When Ru7Ta in P-6m2 is calculated with r2SCAN, the high-energy cut-off of the phonon spectrum is 31 meV.
When La3Mg2Ag3In in Amm2 is calculated with r2SCAN, the high-energy cut-off of the phonon spectrum is 29 meV.
When La2Ni2Zn in Immm is calculated with r2SCAN, the high-energy cut-off of the phonon spectrum is 22 meV.
When Pd3Te2 in R32 is calculated with r2SCAN, the high-energy cut-off of the phonon spectrum is 25 meV.
When Al12Mo in Im-3 is calculated with r2SCAN, the high-energy cut-off of the phonon spectrum is 47 meV.
We ran r2SCAN on Cu4KS3 in P4/mmm and found that its high-energy cut-off of the phonon spectrum is 38 meV.
We ran r2SCAN on MgPdSn in F-43m and found that its high-energy cut-off of the phonon spectrum is 29 meV.
We ran r2SCAN on Sb3Sc4Se in Cmmm and found that its high-energy cut-off of the phonon spectrum is 31 meV.
When SnYZn in P6_3/mmc is calculated with PBEsol with spin–orbit coupling, the high-energy cut-off of the phonon spectrum is 27 meV.
When Hf2Se in P6_3/mmc is calculated with r2SCAN, the high-energy cut-off of the phonon spectrum is 28 meV.
We ran r2SCAN on Ti2VSi6 in C222 and found that its high-energy cut-off of the phonon spectrum is 55 meV.
We ran PBEsol with spin–orbit coupling on C15 HfMo2 and found that its high-energy cut-off of the phonon spectrum is 42 meV.
When CaIn2Ni in Cmcm is calculated with r2SCAN, the high-energy cut-off of the phonon spectrum is 25 meV.
When AlC2Mo2Ti MAX phase is calculated with r2SCAN, the high-energy cut-off of the phonon spectrum is 90 meV.
When PSY2 in R-3m is calculated with r2SCAN, the high-energy cut-off of the phonon spectrum is 41 meV.
We ran PBEsol with spin–orbit coupling on Ca2CdPt2 in Immm and found that its high-energy cut-off of the phonon spectrum is 29 meV.